First-principles data

With r2SCAN meta-GGA, we obtain for Lu2PdAl6 [P-3m1] a formation enthalpy of -0.55 eV atom⁻¹.

Calculations on AuCrO2 [P63/mmc] with HSE06 hybrid DFT (remark: not the ground state) yield a magnetic moment per atom of 0.75 μB/atom.

Calculations on GaB2N2P [I-4m2] (at 6 GPa) with DFT (PBEsol) yield a lowest Γ-point phonon frequency excluding acoustic modes (imaginary reported as negative) of 223.6 1/cm, a Tr(κL)/3 at 300 K of 72.78 W m-1 K-1, a κph(300 K) perpendicular to the c axis of 85.12 W m-1 K-1 and a κl,avg (300 K, no isotope scattering) of 78.28 W m-1 K-1.

With DFT (PBEsol), we obtain for MgZn4S3Te2 [R3m] a V/N of 23.3 Å^3/atom.

Calculations on Pb3STe2 [Imm2] (on the lattice of Hg3STe2) with rev-vdW-DF2 (remark: doubtful: the cells may differ in a second way, such as a distortion that only some of them made, so their differences needn't come from the stated change; without LO-TO splitting) yield a highest optical phonon frequency at Γ of 236 1/cm.

With r2SCAN meta-GGA, we obtain for Ga5P3Sb2 [R3m] a formation enthalpy of -0.32 eV atom⁻¹.

With HSE06 hybrid DFT, we obtain for CaTi2Pt3 [P4/mmm] a calculated VBM–CBM gap of 0.00 eV.

With HSE06 hybrid DFT, we obtain for SrAg2Zn2 [I4/mmm] (remark: doubtful: it relaxed to a cell whose proportions differ from the given one's by over 8%) a near-Fermi-level density of states (DOS, window half-width ≈ 0.2 eV) of 0.404 states/eV per atom.

Calculations on CaCoAuGe2 [F222] with HSE12s yield a calculated VBM–CBM gap of 0.00 eV.

With DFT (PBEsol), we obtain for K6O2S [P-31m] a calculated VBM–CBM gap of 0.93 eV.

With rVV10, we obtain for HfSSe [P3m1] (+2% biaxial strain in the (0001) plane, other dimensions held) (remark: without LO-TO splitting) a highest optical phonon frequency at Γ of 295 1/cm.

With HSE06+D3(BJ), we obtain for Hf2ZrSSe5 [P3m1] a calculated Eg (direct) of 1.776 eV and an orientationally averaged effective hole mass (harmonic average) of 0.299 mₑ.